DFT results

Formula  Symmetry  System  Method  Remark  Result
K4InBr4Cl  I4/m  -  r2SCAN+rVV10  -  volume per atom 34.2 Å³/atom
CsNaU2O7  P4/mmm  -  r2SCAN shifted to the HSE06 gap + SOC  -  direct optical absorption onset E_onset at 1 μm⁻¹ 3.69 eV; computed onset energy in excess of the band gap Eg 0.67 eV; direct optical absorption onset E_onset at 10 μm⁻¹ 4.20 eV; direct absorption coefficient at 589 nm 0.00 per μm; limiting efficiency of a 0.5-micrometre-thick solar cell based on the direct absorption spectrum 0.7 %
C22H40N2O4  P-1  -  r2SCAN+rVV10  -  a-axis electron effective mass 2.9 m₀
Ca2Pt2Al  C2/c  -  r2SCAN meta-GGA  -  orbital-resolved DOS at EF for Ca 3d (eV⁻¹ per Ca atom) 0.20; orbital-resolved DOS at EF for Pt 5d (eV⁻¹ per Pt atom) 0.13; orbital-resolved DOS at EF for Al 3p (eV⁻¹ per Al atom) 0.67
CrIrPd2  P4/mmm  -  r2SCAN meta-GGA  -  N(EF) with SOC 1.03 per eV per atom
CsNaTeCl6  P312  -  r2SCAN+rVV10  -  first-neighbor distance r(Te–Cl) 2.56 Å; first-neighbor distance r(Na–Cl) 2.76 Å; first-neighbor distance r(Cs–Cl) 3.43 Å
Er3NiAl3Ge2  P-62m  -  r2SCAN meta-GGA  -  unscreened Drude plasma frequency ħω_p 3.29 eV; minimum Drude plasma frequency over polarization directions 2.86 eV; lowest plasmon frequency 15.78 eV; percentage of solar radiation absorbed by an opaque slab 49 %; light transmittance τv of a 10 nm layer 23 %; spectral width of the hyperbolic regime 0.03 eV
Ru2PtGa4  I4/mmm  99Ru Mössbauer resonance  r2SCAN meta-GGA  -  ruthenium isomer shift referenced to metallic ruthenium -0.62 mm/s; nuclear quadrupole coupling constant of ruthenium 0.39 mm/s; EFG Vzz (Ru) 5.08 ×10²¹ V/m²; quadrupole asymmetry parameter for ruthenium 0.31
C4H6O2S4  P-1  -  r2SCAN+rVV10  -  per-atom electron population of the occupied C(2p) states 2.7; C 2p-band center vs. VBM (occupied states) -5.03 eV; per-atom electron population of the occupied H(1s) states 0.7; H 1s-band center vs. VBM (occupied states) -5.62 eV; per-atom electron population of the occupied O(2p) states 4.5; O 2p-band center vs. VBM (occupied states) -3.81 eV
SrAu10In2  Fmmm  -  r2SCAN meta-GGA  -  ΔEf -0.25 eV atom⁻¹
Sc2CF2  P-3m1  -  r2SCAN+rVV10  -  ratio of bulk to shear moduli (K/G) 1.39; longitudinal elastic wave velocity (vl) 6.75 km s⁻¹; sound velocity vT (shear mode) 4.09 km s⁻¹; average sound velocity 4.52 km s⁻¹; T_Debye 585 K; minimum lattice thermal conductivity 1.6 W m⁻¹ K⁻¹
Zr2BiP  R3m  -  r2SCAN meta-GGA  -  interband ε2 at 0.5 eV 61; interband ε2 at 0.75 eV 53; interband ε2 at 1 eV 36; interband ε2 at 1.25 eV 27; interband ε2 at 1.5 eV 24; interband ε2 at 2 eV 22
K2Te3  Pnma  -  r2SCAN+rVV10  -  modulus of rigidity (G) 10.0 GPa; modulus of elasticity in tension 25.3 GPa; negative ratio of transverse to axial strain 0.27; crystallographic density Dx 4.16 g cm⁻³; bulk modulus 17.5 GPa; universal elastic anisotropy index 0.86
Zr2NiN  Cmcm  -  r2SCAN meta-GGA  -  L* 74; CIELAB red-green coordinate a* 1; CIE b* 1; C* (CIELAB color) 1
RbKRuCl6  P312  -  r2SCAN+rVV10  -  ΔEf -1.45 eV atom⁻¹
GdPd3  Pm-3m  -  r2SCAN meta-GGA  -  modulus of rigidity (G) 56.9 GPa; modulus of elasticity in tension 150 GPa; negative ratio of transverse to axial strain 0.32; crystallographic density Dx 11.4 g cm⁻³; bulk modulus 135 GPa; universal elastic anisotropy index 0.22
Mg2RhPt3Si4  P-4m2  -  r2SCAN meta-GGA  -  interband ε2 at 3 eV 9.3; interband ε2 at 5 eV 6.8
Sr2TaNb4O9  P4/mmm  -  r2SCAN meta-GGA  -  per-atom electron population of the occupied Ta(5d) states 2.6; tantalum 5d band centre (filled states only, Fermi level at zero) -6.68 eV; per-atom electron population of the occupied Nb(4d) states 3.5; niobium 4d band centre (filled states only, Fermi level at zero) -3.80 eV; per-atom electron population of the occupied O(2p) states 5.0; oxygen 2p band centre (filled states only, Fermi level at zero) -6.25 eV
Cu2Ag2Zn3  C2/m  -  r2SCAN meta-GGA  -  ΔEf -0.02 eV atom⁻¹
C3H5BrN2O  P21/c  -  r2SCAN+rVV10 shifted to the HSE06 gap  -  n(0) 1.72; clamped-ion dielectric permittivity ε(∞) 2.97; index of refraction at 589 nm 1.75; optical anisotropy Δn in the long-wavelength limit 0.144; birefringence at 589 nm 0.153; V-number 35
Ti2Ir2Sn  P4/mbm  193Ir Mössbauer resonance  r2SCAN meta-GGA  -  iridium isomer shift referenced to metallic iridium 1.33 mm/s
CsUPo2  P6_3/mmc  -  r2SCAN+rVV10 shifted to the HSE06 gap  -  n(0) 2.64; clamped-ion dielectric permittivity ε(∞) 6.98; index of refraction at 589 nm 2.38; optical anisotropy Δn in the long-wavelength limit 0.279; birefringence at 589 nm 0.146; direct optical absorption onset E_onset at 1 μm⁻¹ 1.24 eV
Rh2Ge  Pnma  -  r2SCAN meta-GGA  metallic, and in good metals electrons carry most of the heat  κe (Wiedemann–Franz, 300 K) 12 W m⁻¹ K⁻¹; ratio of bulk to shear moduli (K/G) 2.95; longitudinal elastic wave velocity (vl) 5.39 km s⁻¹; sound velocity vT (shear mode) 2.60 km s⁻¹; average sound velocity 2.93 km s⁻¹; T_Debye 362 K; minimum lattice thermal conductivity 1.0 W m⁻¹ K⁻¹
Nb2VMo8  P1  -  r2SCAN meta-GGA  -  ΔEf -0.07 eV atom⁻¹